Computed values

[PBE] Ge5STe4 (I4/mmm), at 2 GPa: dilatation ΔV/V = -3.764 %
[PBEsol] Ag2Au3Pt4Sn3 (P-3m1), at 3 GPa: dilatation ΔV/V = -1.977 %
[PBEsol] ZnTe (P63mc), at 2 GPa: dilatation ΔV/V = -3.554 %
[PBEsol] Co9Ta2Ti (P4/mmm), at 5 GPa: dilatation ΔV/V = -1.815 %